DFT results

According to r2SCAN meta-GGA, W4TiSi3 (space group I4/mcm) has a heat of formation of -0.32 eV per atom.
According to HSE06 hybrid DFT, CoMnO4H (space group Pm) has a theoretical minimum direct band gap of 2.65 eV.